We ran r²SCAN-D4/SMD//B3LYP-D4 on the reaction of H2O with Si(OH)(GeH3)2(SiH3) in water to give Si(OH)2(GeH3)2 and SiH4 (1 mol dm⁻³ in pure water, undissociated forms, no explicit solvent) (remark: checked against only a few measurements) and found that its Gibbs energy of reaction at 25 °C is -93.8 kJ/mol. We ran DFT (r2SCAN) on Ti at a Σ3(110) twist GB in bcc Mo (most favorable segregation site, 1 solute per 0.84 nm²) and found that its shortest Ti-Mo distance from the solute is 2.73 Å, its Bader charge of the Ti solute is 1.21 e and its Voronoi volume of the Ti solute is 15.6 Å³. When the polar dissociation of an isolated BeCl2 molecule to BeCl⁺ and Cl⁻ by electron impact is calculated with r²SCAN-D4//ωB97X-D3(BJ) (remark: not checked against measurements), the thermochemical threshold energy at 0 K is 10.64 eV. When the Sc_Co defect 3.8 Å beneath the Si-terminated (111) surface of CoSi2 (relaxed Sc position: off-site) is calculated with BEEF-vdW on rescaled rev-vdW-DF2 geometries (remark: the same calculation in rev-vdW-DF2 missed its lab check on pure metals; the thin clean slab is slightly more stable with its upper planes slid; a host atom moved far off its site), the substitution energy (Sc taken from solid Sc, Co returned to ferromagnetic solid Co) is 1.74 eV. We ran PBEsol ΔSCF on r²SCAN+rVV10 geometries on a surface Rh atom (bonded to 9 Rh, and to O of the adsorbate; 0.1 Å above the adsorbate-free surface's top heavy atom) beside reacted HCOOH (split into CHO2 (on Rh) and H (on Rh)) on clean Rh(111) (adsorbed at a surface density of 1.01 × 10¹⁴ per cm²) (remark: other products may be lower) and found that its core-level Rh 3d5/2 binding energy (from the Fermi level, calibrated to one measured line) is 307.04 eV and its core-level Rh 3d5/2 binding-energy shift (relative to the substrate's own line) is -0.17 eV. We ran r²SCAN+rVV10 on the etch reaction 1/2 Al2O3(s) + 3 CH3OH(g) → Al(OCH3)3(g) + 1.5 H2O(g) of bulk Al2O3 (R-3c) and found that its overall reaction energy per atom removed is 2.46 eV. We ran rev-vdW-DF2//r²SCAN+rVV10 on the reaction [C2H6N]* + AlMe3 → Me* + [C2H6N]AlMe2 (AlMe3 = trimethylaluminium) at a full inhibitor layer of bis(dimethylamino)dimethylsilane (bound by SiMe2(NMe2)2 → SiC4H12N* + C2H6N*; 1.3 per nm²) on clean W(110) (slab cell with a surface area of 1.48 nm²) (remark: not checked against measurements) and found that its reaction energy (from the separated reactants to the separated products) is 0.08 eV. We ran HSE06 on r²SCAN geometries on an O atom (neighbours In at 2.13 Å (which has 5 O), In at 2.21 Å (5 O), In at 2.23 Å (6 O), In at 2.27 Å (6 O); 2.52 Å from the defect) at interstitial H (charge -1; as H on metal; nearest metals Zn at 1.5 Å, In at 2.0 Å, In at 3.3 Å, Zn at 3.6 Å and In at 3.7 Å) in amorphous mixed oxide of indium, gallium and zinc in the atomic proportions 1:1:2 (remark: such values missed their lab check; a learned potential made the glass; usually not the lowest form at this charge; includes a lasting rearrangement of the glass) and found that its quadrupole coupling C_Q of ¹⁷O is -3.51 MHz and its field-gradient asymmetry η is 0.43. We ran HSE06-D3(BJ)//r²SCAN+rVV10 on the reaction SiH2* → SiH* + H* (decomposition of an adsorbed fragment; the group's H moves to a surface Si atom that is bonded to its site) bridging neighbouring atoms of two dimers in one row (Si and Si) on otherwise clean Si(001)-2×1 with in-plane strain ε∥ = −3.0% (lateral cell area of 2.22 nm²) (remark: r2SCAN+rVV10 missed its lab check on barriers; a spin crossing wasn't calculated; a state with two lone dangling bonds may have a lower, spin-polarized form) and found that its activation barrier is 1.06 eV. We ran RPBE on Au_4/TiC(100) (clean surface) (most stable structure located, not reacted with the substrate) (remark: the same calculation in r2SCAN+rVV10 missed its lab check) and found that its binding energy per atom against isolated adatoms (positive if bound) is 0.54 eV, its energy to detach one atom as an isolated adatom is 0.32 eV, its energy per atom relative to the bulk metal is 0.39 eV, its binding energy per atom against free atoms (positive if bound) is 2.07 eV and its energy to split into adsorbed clusters of 2 and 2 atoms is 0.38 eV. We ran scalar-relativistic LDA on an isolated pair of neutral Cr and Au atoms (lowest electronic state found, head-on collision, by centre-of-mass energy) (remark: not checked against measurements) and found that its distance of closest approach (at 1 eV) is 1.810 Å, its distance of closest approach (at 3 eV) is 1.728 Å, its distance of closest approach (at 10 eV) is 1.564 Å, its distance of closest approach (at 30 eV) is 1.354 Å, its distance of closest approach (at 100 eV) is 1.091 Å and its distance of closest approach (at 300 eV) is 0.865 Å. We ran CCSD(T)//ωB97X-D3(BJ) on the reaction SnOCl(g) + e⁻ → SnCl⁻(g) + O(g) (remark: not checked against measurements) and found that its thermochemical threshold energy at 0 K is 1.98 eV. When H transfer to the surface, SiHOC(CF3)(CHC(CF3)(O))* → SiOC(CF3)(CHC(CF3)(O))* + H*, on Ir(211) is calculated with optB88-vdW//rev-vdW-DF2 (remark: the same calculation in rev-vdW-DF2 missed its lab check; the saddle has no imaginary mode on a rigid slab; the saddle is mainly another motion than the bond's breaking), the activation barrier from the adsorbed reactant is 0.00 eV. We ran r²SCAN+rVV10 on CF3 adsorbate on a clean TiSi2(001) substrate (C54 phase) (not dissociated, surface concentration 0.64E14 cm-2) (remark: not checked against measurements; the thin slab distorts; the surface is metastable, as it has a lower form) and found that its adsorption energy (negative if bound) is -2.72 eV. We ran HSE06 (partly with r²SCAN force constants) + T-matrix and Boltzmann transport on a Ga atom occupying a B lattice site in c-BN (charge q = 0, n_def = 1×10²⁰ cm⁻³) (remark: the same calculation in r2SCAN missed its lab check) and found that its mean phonon-defect scattering rate from the mass change alone (3 THz) is 0.59 ns⁻¹, its mean phonon-defect scattering rate from the mass change alone (4 THz) is 2.3 ns⁻¹, its mean phonon-defect scattering rate from the mass change alone (6 THz) is 26 ns⁻¹, its mean phonon-defect scattering rate from the mass change alone (8 THz) is 340 ns⁻¹, its mean phonon-defect scattering rate from the mass change alone (12 THz) is 120 ns⁻¹ and its mean phonon-defect scattering rate from the mass change alone (16 THz) is 66 ns⁻¹. We ran DFT (r2SCAN) on an O monovacancy complexed with a Zr atom occupying a Hf lattice site in monoclinic HfO2 (No. 14) (charge state +2, at the O site coordinated by 3 Hf at 2.04–2.14 Å) and found that its Bader charge of O (one atom 2.0 Å from the defect's centre) is -1.32 e, its Bader charge of O (one atom 2.1 Å from the defect's centre) is -1.30 e, its Bader charge of O (one atom 2.3 Å from the defect's centre) is -1.35 e, its Bader charge of O (one atom 2.4 Å from the defect's centre) is -1.36 e, its Bader charge of Hf (one atom 2.8 Å from the defect's centre) is 2.61 e and its Bader charge of O (one atom 2.9 Å from the defect's centre) is -1.31 e.